Simulation summary

* beta-PtO2 in Pnnm, Al substituting for Pt, 1 in 8: DFT-HSE06 (remark: doubtful) net spin magnetic moment per cell 0.000 Bohr magnetons, largest local spin magnetic moment μ_spin 0.000 Bohr magnetons
* ScIn₂Ga₃N₆ in P3m1, lead incorporated on the gallium sublattice (site 2 of 3), doped with 16.7% lead: DFT-PBEsol (remark: doubtful: the moment doesn't fit the electron count, so bands are partly filled on this k-mesh) net spin magnetic moment per cell 0.714 Bohr magnetons, largest local spin magnetic moment μ_spin 0.230 Bohr magnetons
* CaAl₂O₄ in P2₁/m, platinum incorporated on the aluminum sublattice (site 2 of 2), doped with 12.5% platinum: DFT-PBEsol net spin magnetic moment per cell 1 Bohr magnetons, largest local spin magnetic moment μ_spin 0.508 Bohr magnetons
* HgFeC4N4S4 in I-4, B substituting for C, 12.5% B: r2SCAN+rVV10 net spin magnetic moment per cell 9 Bohr magnetons, largest local spin magnetic moment μ_spin 3.629 Bohr magnetons